Calculated properties

| Compound | System | Method | Remark | Result |
|---|---|---|---|---|
| decomposition of adsorbed CH2C(O)CHCCH to adsorbed CH2C(O)CHC and adsorbed CH on the Mo(110) surface | - | r2SCAN+rVV10//rev-vdW-DF2 | the same calculation in rev-vdW-DF2 missed its lab check | activation energy (E_a) relative to the adsorbed reactant state 0.87 eV |
| SiH2* → SiH* + H* on Ru/Si-terminated RuSi(110) with the CsCl structure | - | r2SCAN+rVV10//rev-vdW-DF2 | the same calculation in rev-vdW-DF2 missed its lab check | activation energy (E_a) relative to the adsorbed reactant state 0.43 eV |
| the reaction CHNH* → HCN* + H* on Co/Si-terminated CoSi2(110) | - | r2SCAN+rVV10//rev-vdW-DF2 | the same calculation in rev-vdW-DF2 missed its lab check | activation energy (E_a) relative to the adsorbed reactant state 1.39 eV |
| SiBr2CH3* → SiBrCH3* + Br* on the Si-terminated C54-TiSi2(111) surface | - | r2SCAN+rVV10//rev-vdW-DF2 | the same calculation in rev-vdW-DF2 missed its lab check | activation energy (E_a) relative to the adsorbed reactant state 0.09 eV |
| the reaction P2* → 2 P* on Al-terminated Al3Ti(110) | - | optB88-vdW//rev-vdW-DF2 | the same calculation in rev-vdW-DF2 missed its lab check | activation energy (E_a) relative to the adsorbed reactant state 0.38 eV |
| Si2H6* → SiH3SiH2* + H* on acac-precovered Ir(111) (3.1 acac/nm²) | 1.61 nm² cell, acac: acetylacetonate | r2SCAN+rVV10//rev-vdW-DF2 | the same calculation in rev-vdW-DF2 missed its lab check on clean surfaces' barriers; it may split as it lands; the layer has a lower arrangement that the search missed; the barrier may be too high, as the path starts above the reactants' lowest state; the layer rearranges into a higher form than its reference, and a lower one may exist; the search may have missed a lower arrangement of the layer; the saddle is mainly another motion than the bond's breaking | activation energy (E_a) relative to the adsorbed reactant state 0.44 eV |
| CH2* dissociation to CH* + H* on the NiAl(110) surface exposing both Al and Ni | - | rev-vdW-DF2 | this method missed its lab check | activation energy (E_a) relative to the adsorbed reactant state 0.29 eV |
| CH3C(CH)N* dissociation to CH3C(C)N* + H* at the (0001) surface of cobalt | - | RPBE//rev-vdW-DF2 | - | activation energy (E_a) relative to the adsorbed reactant state 0.76 eV |
| the reaction AlCl2F* → AlCl2* + F* on Al-terminated γ-TiAl(110) | - | r2SCAN+rVV10//rev-vdW-DF2 | the same calculation in rev-vdW-DF2 missed its lab check; the slab's lower magnetic state isn't used | activation energy (E_a) relative to the adsorbed reactant state 0.72 eV; transition-state energy relative to the gas-phase reactant -1.59 eV |
| the reaction CH2CHCHC* → CHCHCHC* + H* on N/Ti-terminated TiN(100) | - | RPBE//rev-vdW-DF2 | - | activation energy (E_a) relative to the adsorbed reactant state 1.27 eV |
| reaction H2* → 2 H* on Mo/Si-terminated tetragonal MoSi2(110) | - | optB88-vdW//rev-vdW-DF2 | the same calculation in rev-vdW-DF2 missed its lab check | activation energy (E_a) relative to the adsorbed reactant state 0.32 eV; transition-state energy relative to the gas-phase reactant -0.23 eV |
| the reaction Ru(C6H6)(chd)* → Ru(cyclo[CH2CHCHCHCHCH])(C6H6)* + H* on Ru(0001) precovered with 10.1 H per nm² | 1.59 nm² cell, chd: 1,3-cyclohexadiene | RPBE//rev-vdW-DF2 | the search may have missed a lower arrangement of the layer; the reactant is unbound in this method, so this means little | activation energy (E_a) relative to the adsorbed reactant state 0.80 eV |
| the reaction CH2CC* → CH2* + C2* on Si-terminated MnP-type RhSi(011) (axes b < a < c) | - | r2SCAN+rVV10//rev-vdW-DF2 | the same calculation in rev-vdW-DF2 missed its lab check | activation energy (E_a) relative to the adsorbed reactant state 1.39 eV |
| CH3C(O)2CHC(CH3)O(ad) → acac(ad) + O(ad) on rhodium (211) | acac: acetylacetonate | rev-vdW-DF2 | this method missed its lab check | activation energy (E_a) relative to the adsorbed reactant state 0.38 eV |
| reaction Sc(acac)* → Sc(CH3C(O)CHC(CH2)O)* + H* on Sc/Si-terminated ScSi(010) (axes c < a < b) | acac: acetylacetonate | rev-vdW-DF2 | this method missed its lab check; the program warned about an electronic state; the barrier may be too low, as DFT didn't follow the whole path | activation energy (E_a) relative to the adsorbed reactant state 0.80 eV |
| HCO* dissociation to CH* + O* on the Al3Sc(111) surface exposing both Al and Sc | - | RPBE//rev-vdW-DF2 | - | activation energy (E_a) relative to the adsorbed reactant state 0.29 eV |
| reaction Al(CH3CH(CH2)CH3)2* → Al(CH3CH(CH2)CH3)* + CH3CH(CH2)CH3* on Al-terminated Al3Ta(110) | - | optB88-vdW//rev-vdW-DF2 | the same calculation in rev-vdW-DF2 missed its lab check; only an estimate, as no saddle converged | activation energy (E_a) relative to the adsorbed reactant state 0.22 eV |
| reaction Ni(CH2CHCH2)(Cp)* → Ni(CH2CHCH2)* + (Cp)* on Ni/Si-terminated NiSi(010) (axes b < a < c) | - | r2SCAN+rVV10//rev-vdW-DF2 | the same calculation in rev-vdW-DF2 missed its lab check; the path may rise further; only an estimate, as no saddle converged | activation energy (E_a) relative to the adsorbed reactant state 0.12 eV; transition-state energy relative to the gas-phase reactant -2.40 eV |
| SiF2I* ⟶ SiF2* + I* at the Ni-terminated (100) facet of δ-phase Ni2Si (lattice constants b < a < c) | - | rev-vdW-DF2 | this method missed its lab check; a bond is so stretched that an adsorbate may be little more than its pieces | activation energy (E_a) relative to the adsorbed reactant state 0.23 eV |
| acetylacetonate dissociation into CH3C(O)CHC(CH2)O and H on the Al/Co-terminated (110) surface of CoAl | acac: acetylacetonate | r2SCAN+rVV10//rev-vdW-DF2 | the same calculation in rev-vdW-DF2 missed its lab check; the slab's lower magnetic state isn't used | activation energy (E_a) relative to the adsorbed reactant state 0.63 eV |
| the reaction SiH3I* → SiH2I* + H* on Si-terminated Mo3Si(110) | - | r2SCAN+rVV10//rev-vdW-DF2 | the same calculation in rev-vdW-DF2 missed its lab check; it probably has a faster way to split; the top lies below the separated reactants or products | activation energy (E_a) relative to the adsorbed reactant state 0.17 eV; transition-state energy relative to the gas-phase reactant -1.67 eV |
| reaction Ni(CH2CHCH2)(Cp)* → Ni(CH2CHCH2)* + (Cp)* on Si-terminated NiSi2(111) | - | RPBE//rev-vdW-DF2 | DFT didn't follow the whole path | activation energy (E_a) relative to the adsorbed reactant state 0.46 eV; transition-state energy relative to the gas-phase reactant 0.01 eV |
| CH2NH* dissociation to CHNH* + H* on Si-terminated IrSi(011) (cell axes ordered b < a < c) | - | optB88-vdW//rev-vdW-DF2 | the same calculation in rev-vdW-DF2 missed its lab check | activation energy (E_a) relative to the adsorbed reactant state 0.48 eV; transition-state energy relative to the gas-phase reactant -1.15 eV |
| OC(O)CC(O)CFO* dissociation to OC(O)CC(O)CO* + F* at the (111) surface of copper | - | optB88-vdW//rev-vdW-DF2 | the same calculation in rev-vdW-DF2 missed its lab check; a lower path, on which other bonds change too, may exist | activation energy (E_a) relative to the adsorbed reactant state 1.19 eV |
| the reaction CH3CH2CH3* → CH3CH2CH2* + H* on W(110) | - | optB88-vdW//rev-vdW-DF2 | the same calculation in rev-vdW-DF2 missed its lab check | activation energy (E_a) relative to the adsorbed reactant state 0.77 eV; transition-state energy relative to the gas-phase reactant 0.33 eV |
| reaction Ta(HI)N* → TaN* + HI* on N-terminated ε-TaN(10-11) | - | rev-vdW-DF2 | this method missed its lab check; the saddle is mainly another motion than the bond's breaking; further bonds break past the saddle | activation energy (E_a) relative to the adsorbed reactant state 0.41 eV |
| CH3CH2CH2CH2(a) → CH3CH2CH2CH(a) + H(a) on the Al-terminated (001) face of θ-CuAl2 | - | optB88-vdW//rev-vdW-DF2 | the same calculation in rev-vdW-DF2 missed its lab check | activation energy (E_a) relative to the adsorbed reactant state 1.55 eV |
| the reaction SiO* → O* + Si* on Si-terminated NbSi2(10-12) | - | optB88-vdW//rev-vdW-DF2 | the same calculation in rev-vdW-DF2 missed its lab check; the surface itself rearranges | activation energy (E_a) relative to the adsorbed reactant state 0.26 eV; transition-state energy relative to the gas-phase reactant -2.39 eV |
| decomposition of adsorbed CCN to adsorbed CN and adsorbed atomic carbon on Al/Rh-terminated RhAl(110) | - | rev-vdW-DF2 | this method missed its lab check; the surface itself rearranges; a lower path, on which other bonds change too, may exist | activation energy (E_a) relative to the adsorbed reactant state 1.64 eV |
| the reaction Mo(NH)* → MoN* + H* on Mo/N-terminated β-Mo2N(001) | - | r2SCAN+rVV10//rev-vdW-DF2 | the same calculation in rev-vdW-DF2 missed its lab check; the program warned about an electronic state | activation energy (E_a) relative to the adsorbed reactant state 1.00 eV |
| CH3N(C)CH2CNCH3* dissociation to CH3N(C)CH2CNCH2* + H* at the (111) surface of nickel | - | rev-vdW-DF2 | this method missed its lab check | activation energy (E_a) relative to the adsorbed reactant state 1.16 eV |
| dissociation of adsorbed cyclo[CH(SiI2)CHCHCHCH] into adsorbed Cp and SiI2 on Si-terminated PtSi(011) (lattice parameters b < a < c) | - | rev-vdW-DF2 | this method missed its lab check | activation energy (E_a) relative to the adsorbed reactant state 1.10 eV |